We ran SevenNet-l3i5 (machine-learned potential) on Pb2ZrTiO6 (space group P4mm) and found that its energy per atom referenced to the P4/mmm structure is -53.83 meV atom⁻¹. We ran optB88-vdW on the Na-Pb compound NaPb (space group R-3m) (remark: doubtful) and found that its energy per atom referenced to the P4/mmm structure is 56.59 meV atom⁻¹.